We ran PBE on C1 Nb1 Si1 Ta1 (R3m, rhombohedral) (at the lattice parameters of HfTaCSi) and found that its nearest-neighbor distance averaged over all atoms is 2.354 Å and its average distance from the Nb site to its 3 nearest neighbors is 2.208 Å.
When a 2D sheet of Br1 O1 V1 (under an in-plane biaxial strain of +2%) is calculated with PBEsol, the nearest-neighbor distance averaged over all atoms is 2.156 Å, the thickness t measured between outermost atomic centres is 5.135 Å, the shortest V–neighbor distance in the first coordination shell is 1.982 Å and the longest V bond length in the first coordination shell is 2.078 Å.
We ran PBE on Hg3ZnS2Se2 (I4/mmm) (on the lattice of Cd3ZnS2Se2) and found that its nearest-neighbor distance averaged over all atoms is 2.647 Å and its average distance from the Hg site to its 6 nearest neighbors is 2.819 Å.
We ran PBEsol on Cd1 Sb2 Sn1 (R3m, rhombohedral) (uniaxial ε_[1-100] = +1.5%, ε⊥ = 0) and found that its nearest-neighbor distance averaged over all atoms is 2.796 Å, its shortest Sb–neighbor distance in the first coordination shell is 2.747 Å and its longest Sb bond length in the first coordination shell is 2.941 Å.